At the r2SCAN level, NbAuAl (P6₃/mmc) shows an incompressibility of 170 GPa.
At the r²SCAN+rVV10 level, Cs₂HgTe₄ (I-42d) shows an incompressibility of 14 GPa.
According to HSE06, calcite-type CrBO₃ has a calculated bandgap energy of 4.47 eV.
At the r2SCAN level, Mn₂Zn₂N (P4/mmm) shows a magnetic moment of 0.00 μ_B/atom.
At the r²SCAN+rVV10 level, KLi₂TaS₄ (Ama2) shows a magnetic moment of 0.00 μ_B/atom.
At the r²SCAN+U level, KBa₂CoO₅ (I4/mcm) shows a volume of 17.3 Å³ per atom.
According to r2SCAN, Mg2NiRu3Sn2 (R3m) has a magnetic moment of 0.00 μ_B/atom.
At the r2SCAN level, Cu2Cd3O4Cl2 (I4/mmm) shows a magnetic moment of 0.00 μ_B/atom.